{"compound": "wurtzite aluminium nitride", "system": "Ca substitutional on Al complexed with a Ga substitutional on Al (CaAl–GaAl), charge +1, spin 1, about C1 symmetry, nucleus: Al with 4 N at 1.85 to 1.91 Å, 3.93 Å from the atom with the most spin", "method": "HSE06", "²⁷Al C_Q [MHz]": 6.48, "asymmetry parameter of the electric-field-gradient (EFG) tensor": 0.70, "∫(ρ↑ − ρ↓) dV over the atom's Voronoi cell [electrons]": -0.005, "s-orbital spin population in the atom's PAW sphere [electrons]": -0.003, "p contribution to the site's PAW-sphere spin magnetisation [electrons]": -0.006, "d-orbital spin population in the atom's PAW sphere [electrons]": 0.003}
{"compound": "alpha-Al2O3", "space_group": "R-3c", "system": "Mg on Al's site next to N on O's site, charge +1, spin 1/2, about C1 symmetry, nucleus: Al with 6 O at 1.83 to 1.98 Å, 2.84 Å from the atom with the most spin", "method": "r2SCAN on HSE06 geometries", "²⁷Al C_Q [MHz]": 4.65, "∫(ρ↑ − ρ↓) dV over the atom's Voronoi cell [electrons]": 0.009}